Formula & Symmetry & Functional & Result \\
\hline
Hf$_2$VGe$_2$ & P4/mbm & r²SCAN & field gradient Vzz (Hf) 5.22 ×10²¹ V/m²; field gradient's asymmetry (Hf) 0.08; quadrupole coupling size (Hf) 425 MHz; highest NQR line (Hf) 91.1 MHz; field gradient Vzz (V) -0.71 ×10²¹ V/m²; field gradient's asymmetry (V) 0.74 \\
CeEuCuTeSe$_2$ & Cmcm & r2SCAN+rVV10 & field gradient Vzz (Eu) -8.00 ×10²¹ V/m²; field gradient's asymmetry (Eu) 0.02; quadrupole coupling size (Eu) 175 MHz; highest NQR line (Eu) 52.4 MHz; field gradient Vzz (Cu) 1.22 ×10²¹ V/m²; field gradient's asymmetry (Cu) 0.92 \\
Sr$_3$GeO$_5$ & I4cm & r²SCAN & field gradient Vzz (Ge) -3.40 ×10²¹ V/m²; field gradient's asymmetry (Ge) 0.02; quadrupole coupling size (Ge) 16.1 MHz; highest NQR line (Ge) 2.68 MHz \\
CrCo$_5$Ga$_4$ & P4/mmm & r²SCAN & field gradient Vzz (Cr) -1.46 ×10²¹ V/m²; field gradient's asymmetry (Cr) 0.00; quadrupole coupling size (Cr) 5.29 MHz; highest NQR line (Cr) 2.64 MHz \\
CaTi$_2$O$_5$ & Cmcm & r²SCAN & field gradient Vzz (Ca) -3.01 ×10²¹ V/m²; field gradient's asymmetry (Ca) 0.72; quadrupole coupling size (Ca) 2.97 MHz; highest NQR line (Ca) 0.600 MHz; field gradient Vzz (Ti) 1.42 ×10²¹ V/m²; field gradient's asymmetry (Ti) 0.76 \\
LaPI & C2/m & r2SCAN+rVV10 & field gradient Vzz (I) 3.00 ×10²¹ V/m²; field gradient's asymmetry (I) 0.74; quadrupole coupling size (I) 49.9 MHz; highest NQR line (I) 13.8 MHz \\
As$_2$Se$_2$S & R-3m & r2SCAN+rVV10 & field gradient Vzz (S) 2.99 ×10²¹ V/m²; field gradient's asymmetry (S) 0.00; quadrupole coupling size (S) 5.01 MHz; highest NQR line (S) 2.51 MHz \\
Mg(H$_2$SO$_4$)$_2$(HSO$_4$)$_2$ & P2$_1$/c & r2SCAN+rVV10 & field gradient Vzz (Mg) 0.46 ×10²¹ V/m²; field gradient's asymmetry (Mg) 0.81; quadrupole coupling size (Mg) 2.20 MHz; highest NQR line (Mg) 0.602 MHz \\
TlTaH$_2$Cl$_8$ & P-1 & r2SCAN+rVV10 & field gradient Vzz (Tl) -8.53 ×10²¹ V/m²; field gradient's asymmetry (Tl) 0.19; field gradient Vzz (Ta) -2.98 ×10²¹ V/m²; field gradient's asymmetry (Ta) 0.99; quadrupole coupling size (Ta) 229 MHz; highest NQR line (Ta) 43.8 MHz \\
BaMgSn$_3$ & I-4m2 & r²SCAN & field gradient Vzz (Ba) 2.90 ×10²¹ V/m²; field gradient's asymmetry (Ba) 0.00; quadrupole coupling size (Ba) 16.5 MHz; highest NQR line (Ba) 8.26 MHz; field gradient Vzz (Mg) -0.49 ×10²¹ V/m²; field gradient's asymmetry (Mg) 0.01 \\
CaYPtZn & Amm2 & r²SCAN & field gradient Vzz (Zn) 5.85 ×10²¹ V/m²; field gradient's asymmetry (Zn) 0.55; quadrupole coupling size (Zn) 17.3 MHz; highest NQR line (Zn) 4.92 MHz \\
K$_2$LiScP$_2$ & Ibam & r2SCAN+rVV10 & field gradient Vzz (K) -0.67 ×10²¹ V/m²; field gradient's asymmetry (K) 0.35; quadrupole coupling size (K) 0.984 MHz; highest NQR line (K) 0.502 MHz; field gradient Vzz (Li) 0.106 ×10²¹ V/m²; field gradient's asymmetry (Li) 0.45 \\